Simulation summary

Task: estimate the r2SCAN shifted to the HSE06 gap with spin–orbit coupling result for Bi2Cu2O2SeS in P4mm.
Answer: n∞ 3.50, high-frequency relative permittivity 12.3, index of refraction n for 589 nm light 3.82, birefringence in the long-wavelength limit 0.184, birefringence value (Δn) at λ = 589 nm 0.180 and lowest photon energy with direct absorption coefficient α_dir ≥ 1 μm⁻¹ 1.04 eV

Q: What does r2SCAN shifted to the HSE06 gap give for Li4P2O7 in P21/c?
A: The n∞ is 1.53, the high-frequency relative permittivity is 2.34, the index of refraction n for 589 nm light is 1.54, the birefringence in the long-wavelength limit is 0.014, the birefringence value (Δn) at λ = 589 nm is 0.014 and the Abbe's number is 85.

Q: What does r2SCAN+rVV10 shifted to the HSE06 gap give for Na3CeSc3Se8 in R-3m?
A: The n∞ is 2.53, the high-frequency relative permittivity is 6.39, the index of refraction n for 589 nm light is 2.85, the birefringence in the long-wavelength limit is 0.279, the birefringence value (Δn) at λ = 589 nm is 0.483 and the lowest photon energy with direct absorption coefficient α_dir ≥ 1 μm⁻¹ is 2.36 eV.

Q: What does r2SCAN shifted to the HSE06 gap give for Nb2Ni3Se8 in Pbam?
A: The n∞ is 3.93, the high-frequency relative permittivity is 15.5, the index of refraction n for 589 nm light is 3.71, the birefringence in the long-wavelength limit is 0.157, the birefringence value (Δn) at λ = 589 nm is 0.732 and the lowest photon energy with direct absorption coefficient α_dir ≥ 1 μm⁻¹ is 0.98 eV.